formula & symmetry & case & theory & remark & result \\
\hline
rhombohedral perovskite AlLaO3 & - & Fe dopant on an Al site, ground-state configuration in each charge state & DFT-HSE06 & rough, as the host's stress is far from linear; the supercell may bias an open shell's anisotropy; a doubtful electronic state; not checked against measurements & CTL (0/-1) referenced to the valence band edge, cell volume changed hydrostatically by -1.5% 3.779 eV; CTL (0/-1) referenced to the valence band edge, cell volume changed hydrostatically by +1.5% 3.618 eV; defect level E(0/-1) − Ev, (001) biaxial strain of +2% 3.338 eV; CTL (0/-1) from the valence band edge at -1% strain, [100] uniaxial loading, most favourable orientation 3.625 eV; CTL (0/-1) from the valence band edge at +1% strain, [100] uniaxial loading, most favourable orientation 3.635 eV \\
GaAs & - & interstitial C atom, ground-state configuration in each charge state & DFT-HSE06 & the spin is unsure & CTL (+1/0) referenced to the valence band edge, cell volume changed hydrostatically by -1.5% 0.547 eV; CTL (+1/0) referenced to the valence band edge, cell volume changed hydrostatically by +1.5% 0.555 eV; charge transition level ε(+1/0) relative to the VBM at -2% biaxial strain in the (001) plane, most favorable defect orientation 0.557 eV; charge transition level ε(+1/0) relative to the VBM at +2% biaxial strain in the (001) plane, most favorable defect orientation 0.474 eV; CTL (+1/0) from the valence band edge at -1% strain, [110] uniaxial loading, most favourable orientation 0.525 eV; CTL (+1/0) from the valence band edge at +1% strain, [110] uniaxial loading, most favourable orientation 0.532 eV \\
Ge & - & substitutional Ni impurity, ground-state configuration in each charge state & DFT-HSE06 & the spin is unsure & CTL (-1/-2) referenced to the valence band edge, cell volume changed hydrostatically by -1.5% 0.374 eV; CTL (-1/-2) referenced to the valence band edge, cell volume changed hydrostatically by +1.5% 0.320 eV; charge transition level ε(-1/-2) relative to the VBM at -2% biaxial strain in the (001) plane, most favorable defect orientation 0.382 eV; charge transition level ε(-1/-2) relative to the VBM at +2% biaxial strain in the (001) plane, most favorable defect orientation 0.247 eV; CTL (-1/-2) from the valence band edge at -1% strain, [110] uniaxial loading, most favourable orientation 0.318 eV; CTL (-1/-2) from the valence band edge at +1% strain, [110] uniaxial loading, most favourable orientation 0.321 eV \\
MgO & - & complex formed by a N dopant on an O site and a Ti dopant on a Mg site, ground-state configuration in each charge state & DFT-HSE06 & the supercell may bias an open shell's anisotropy; not checked against measurements & CTL (0/-1) referenced to the valence band edge, cell volume changed hydrostatically by -1.5% 6.177 eV; CTL (0/-1) referenced to the valence band edge, cell volume changed hydrostatically by +1.5% 6.048 eV; charge transition level ε(0/-1) relative to the VBM at -2% biaxial strain in the (001) plane, most favorable defect orientation 6.157 eV; charge transition level ε(0/-1) relative to the VBM at +2% biaxial strain in the (001) plane, most favorable defect orientation 5.979 eV; CTL (0/-1) from the valence band edge at -1% strain, [110] uniaxial loading, most favourable orientation 6.102 eV; CTL (0/-1) from the valence band edge at +1% strain, [110] uniaxial loading, most favourable orientation 6.041 eV \\
alpha-Al2O3 & R-3c & Ge on Al's site next to Zn on Al's site, in its lowest form at each charge & DFT-HSE06 & the supercell may bias an open shell's anisotropy; its two charges lie on unlike sites or axes; not checked against measurements & CTL (+1/0) referenced to the valence band edge, cell volume changed hydrostatically by -1.5% 0.464 eV; CTL (+1/0) referenced to the valence band edge, cell volume changed hydrostatically by +1.5% 0.446 eV; defect level E(+1/0) − Ev, (001) biaxial strain of -2% 0.452 eV; defect level E(+1/0) − Ev, (001) biaxial strain of +2% 0.268 eV; CTL (+1/0) from the valence band edge at -1% strain, [100] uniaxial loading, most favourable orientation 0.472 eV; CTL (+1/0) from the valence band edge at +1% strain, [100] uniaxial loading, most favourable orientation 0.443 eV \\
low quartz (SiO2) & - & complex formed by a N dopant on an O site and an interstitial Li atom, ground-state configuration in each charge state & DFT-HSE06 & the supercell may bias an open shell's anisotropy; not checked against measurements & CTL (+1/0) referenced to the valence band edge, cell volume changed hydrostatically by -1.5% 2.315 eV; CTL (+1/0) referenced to the valence band edge, cell volume changed hydrostatically by +1.5% 2.281 eV; defect level E(+1/0) − Ev, (001) biaxial strain of -2% 2.350 eV; defect level E(+1/0) − Ev, (001) biaxial strain of +2% 2.220 eV; CTL (+1/0) from the valence band edge at -1% strain, [100] uniaxial loading, most favourable orientation 2.315 eV; CTL (+1/0) from the valence band edge at +1% strain, [100] uniaxial loading, most favourable orientation 2.274 eV \\
hexagonal La2O3 & - & complex formed by a Ge dopant on a La site and a Ge dopant on a La site, ground-state configuration in each charge state & DFT-HSE06 & the pair may not be bound; not checked against measurements & CTL (+2/0) referenced to the valence band edge, cell volume changed hydrostatically by -1.5% 2.916 eV; CTL (+2/0) referenced to the valence band edge, cell volume changed hydrostatically by +1.5% 2.944 eV; defect level E(+2/0) − Ev, (001) biaxial strain of -2% 2.925 eV; defect level E(+2/0) − Ev, (001) biaxial strain of +2% 2.844 eV; CTL (+2/0) from the valence band edge at -1% strain, [100] uniaxial loading, most favourable orientation 2.943 eV; CTL (+2/0) from the valence band edge at +1% strain, [100] uniaxial loading, most favourable orientation 2.993 eV \\
cubic Sc2O3 & - & complex formed by a F dopant on an O site and a Zr dopant on a Sc site, ground-state configuration in each charge state & DFT-HSE06 & the supercell may bias an open shell's anisotropy; not checked against measurements & CTL (+1/0) referenced to the valence band edge, cell volume changed hydrostatically by -1.5% 4.832 eV; CTL (+1/0) referenced to the valence band edge, cell volume changed hydrostatically by +1.5% 4.761 eV; charge transition level ε(+1/0) relative to the VBM at -2% biaxial strain in the (001) plane, most favorable defect orientation 4.790 eV; charge transition level ε(+1/0) relative to the VBM at +2% biaxial strain in the (001) plane, most favorable defect orientation 4.651 eV; CTL (+1/0) from the valence band edge at -1% strain, [110] uniaxial loading, most favourable orientation 4.786 eV; CTL (+1/0) from the valence band edge at +1% strain, [110] uniaxial loading, most favourable orientation 4.766 eV \\
AlN & - & complex formed by a Ca dopant on an Al site and a Li dopant on an Al site, ground-state configuration in each charge state & DFT-HSE06 & the pair may not be bound; its two charges lie on unlike sites or axes; not checked against measurements & CTL (-2/-3) referenced to the valence band edge, cell volume changed hydrostatically by -1.5% 2.639 eV; CTL (-2/-3) referenced to the valence band edge, cell volume changed hydrostatically by +1.5% 2.606 eV; defect level E(-2/-3) − Ev, (001) biaxial strain of -2% 2.825 eV; defect level E(-2/-3) − Ev, (001) biaxial strain of +2% 2.392 eV; CTL (-2/-3) from the valence band edge at -1% strain, [100] uniaxial loading, most favourable orientation 2.669 eV; CTL (-2/-3) from the valence band edge at +1% strain, [100] uniaxial loading, most favourable orientation 2.581 eV \\
β-Si3N4 & P63/m & C on Si's site next to C on Si's site, in its lowest form at each charge & DFT-HSE06 & the pair may not be bound; the supercell may bias an open shell's anisotropy; not checked against measurements & CTL (+1/0) referenced to the valence band edge, cell volume changed hydrostatically by -1.5% 1.470 eV; CTL (+1/0) referenced to the valence band edge, cell volume changed hydrostatically by +1.5% 1.209 eV; defect level E(+1/0) − Ev, (001) biaxial strain of -2% 1.333 eV; defect level E(+1/0) − Ev, (001) biaxial strain of +2% 1.316 eV; CTL (+1/0) from the valence band edge at -1% strain, [100] uniaxial loading, most favourable orientation 1.387 eV; CTL (+1/0) from the valence band edge at +1% strain, [100] uniaxial loading, most favourable orientation 1.406 eV \\
wurtzite ZnO & P63mc & Ga on Zn's site next to a vacancy of Zn, in its lowest form at each charge & DFT-HSE06 & not checked against measurements & CTL (+1/0) referenced to the valence band edge, cell volume changed hydrostatically by -1.5% 0.427 eV; CTL (+1/0) referenced to the valence band edge, cell volume changed hydrostatically by +1.5% 0.515 eV; defect level E(+1/0) − Ev, (001) biaxial strain of -2% 0.408 eV; defect level E(+1/0) − Ev, (001) biaxial strain of +2% 0.541 eV; CTL (+1/0) from the valence band edge at -1% strain, [100] uniaxial loading, most favourable orientation 0.445 eV; CTL (+1/0) from the valence band edge at +1% strain, [100] uniaxial loading, most favourable orientation 0.467 eV \\
Si & - & complex formed by a substitutional Zn impurity and a substitutional Zn impurity, ground-state configuration in each charge state & DFT-HSE06 & - & CTL (-1/-2) referenced to the valence band edge, cell volume changed hydrostatically by -1.5% 0.586 eV; CTL (-1/-2) referenced to the valence band edge, cell volume changed hydrostatically by +1.5% 0.577 eV; charge transition level ε(-1/-2) relative to the VBM at -2% biaxial strain in the (001) plane, most favorable defect orientation 0.557 eV; charge transition level ε(-1/-2) relative to the VBM at +2% biaxial strain in the (001) plane, most favorable defect orientation 0.445 eV; CTL (-1/-2) from the valence band edge at -1% strain, [110] uniaxial loading, most favourable orientation 0.519 eV; CTL (-1/-2) from the valence band edge at +1% strain, [110] uniaxial loading, most favourable orientation 0.573 eV \\
4H-SiC & P63mc & Al on Si's site next to Be on Si's site, in its lowest form at each charge & DFT-HSE06 & the spin is unsure; the pair may not be bound; its two charges lie on unlike sites or axes; not checked against measurements & CTL (-1/-2) referenced to the valence band edge, cell volume changed hydrostatically by -1.5% 0.947 eV; CTL (-1/-2) referenced to the valence band edge, cell volume changed hydrostatically by +1.5% 0.929 eV; defect level E(-1/-2) − Ev, (001) biaxial strain of -2% 1.036 eV; defect level E(-1/-2) − Ev, (001) biaxial strain of +2% 0.714 eV; CTL (-1/-2) from the valence band edge at -1% strain, [100] uniaxial loading, most favourable orientation 0.930 eV; CTL (-1/-2) from the valence band edge at +1% strain, [100] uniaxial loading, most favourable orientation 0.886 eV \\
Si2N2O & Cmc21 & complex formed by a B dopant on a Si site and an O monovacancy, ground-state configuration in each charge state & DFT-HSE06 & the supercell may bias an open shell's anisotropy; not checked against measurements & CTL (0/-1) referenced to the valence band edge, cell volume changed hydrostatically by -1.5% 3.891 eV; CTL (0/-1) referenced to the valence band edge, cell volume changed hydrostatically by +1.5% 3.875 eV; defect level E(0/-1) − Ev, (001) biaxial strain of +2% 3.877 eV; (0/-1) charge transition level above the VBM at -1% strain under uniaxial stress along [100] 3.900 eV; (0/-1) charge transition level above the VBM at +1% strain under uniaxial stress along [100] 3.854 eV \\
cubic Y2O3 & Ia-3 & Al on Y's site next to N on O's site, in its lowest form at each charge & DFT-HSE06 & the supercell may bias an open shell's anisotropy; not checked against measurements & CTL (0/-1) referenced to the valence band edge, cell volume changed hydrostatically by -1.5% 2.797 eV; CTL (0/-1) referenced to the valence band edge, cell volume changed hydrostatically by +1.5% 2.788 eV; charge transition level ε(0/-1) relative to the VBM at -2% biaxial strain in the (001) plane, most favorable defect orientation 2.813 eV; charge transition level ε(0/-1) relative to the VBM at +2% biaxial strain in the (001) plane, most favorable defect orientation 2.714 eV; CTL (0/-1) from the valence band edge at -1% strain, [110] uniaxial loading, most favourable orientation 2.809 eV; CTL (0/-1) from the valence band edge at +1% strain, [110] uniaxial loading, most favourable orientation 2.772 eV \\
C & Fd-3m & complex formed by a substitutional Be impurity and an interstitial H atom, ground-state configuration in each charge state & DFT-HSE06 & - & CTL (0/-1) referenced to the valence band edge, cell volume changed hydrostatically by -1.5% 0.759 eV; CTL (0/-1) referenced to the valence band edge, cell volume changed hydrostatically by +1.5% 0.792 eV; charge transition level ε(0/-1) relative to the VBM at -2% biaxial strain in the (001) plane, most favorable defect orientation 0.609 eV; charge transition level ε(0/-1) relative to the VBM at +2% biaxial strain in the (001) plane, most favorable defect orientation 0.596 eV; CTL (0/-1) from the valence band edge at -1% strain, [110] uniaxial loading, most favourable orientation 0.737 eV; CTL (0/-1) from the valence band edge at +1% strain, [110] uniaxial loading, most favourable orientation 0.745 eV \\
zinc-blende InP & F-43m & Au on In's site, in its lowest form at each charge & DFT-HSE06 & - & CTL (-1/-2) referenced to the valence band edge, cell volume changed hydrostatically by -1.5% 0.848 eV; CTL (-1/-2) referenced to the valence band edge, cell volume changed hydrostatically by +1.5% 0.823 eV; charge transition level ε(-1/-2) relative to the VBM at -2% biaxial strain in the (001) plane, most favorable defect orientation 0.849 eV; charge transition level ε(-1/-2) relative to the VBM at +2% biaxial strain in the (001) plane, most favorable defect orientation 0.820 eV; CTL (-1/-2) from the valence band edge at -1% strain, [110] uniaxial loading, most favourable orientation 0.828 eV; CTL (-1/-2) from the valence band edge at +1% strain, [110] uniaxial loading, most favourable orientation 0.832 eV \\
GaN & - & complex formed by a Fe dopant on a Ga site and a N monovacancy, ground-state configuration in each charge state & DFT-HSE06 & its two charges lie on unlike sites or axes; not checked against measurements & CTL (+1/0) referenced to the valence band edge, cell volume changed hydrostatically by -1.5% 1.473 eV; CTL (+1/0) referenced to the valence band edge, cell volume changed hydrostatically by +1.5% 1.516 eV; defect level E(+1/0) − Ev, (001) biaxial strain of -2% 1.408 eV; defect level E(+1/0) − Ev, (001) biaxial strain of +2% 1.433 eV; CTL (+1/0) from the valence band edge at -1% strain, [100] uniaxial loading, most favourable orientation 1.450 eV; CTL (+1/0) from the valence band edge at +1% strain, [100] uniaxial loading, most favourable orientation 1.473 eV \\
β-Ga2O3 & C2/m & N on O's site next to Zr on Ga's site, in its lowest form at each charge & DFT-HSE06 & the pair may not be bound; the supercell may bias an open shell's anisotropy; not checked against measurements & CTL (+2/+1) referenced to the valence band edge, cell volume changed hydrostatically by -1.5% 1.394 eV; CTL (+2/+1) referenced to the valence band edge, cell volume changed hydrostatically by +1.5% 1.411 eV; defect level E(+2/+1) − Ev, (001) biaxial strain of -2% 1.126 eV; defect level E(+2/+1) − Ev, (001) biaxial strain of +2% 1.546 eV; (+2/+1) charge transition level above the VBM at -1% strain under uniaxial stress along [100] 1.325 eV; (+2/+1) charge transition level above the VBM at +1% strain under uniaxial stress along [100] 1.474 eV \\